DFT results

Task: estimate the DSH result for KMgCuSe2 [P2/c] (at 4 GPa).
Answer: computed E_gap 3.96 eV

Task: estimate the DD-RSH-CAM result for InAuAt₄ [I4̄, No. 82].
Answer: computed smallest direct gap 2.153 eV